{"formula": "Sc2InAl", "sg": "P4/mmm", "xc": "DFT (PBEsol)", "atomic volume [Å³ per atom]": 20}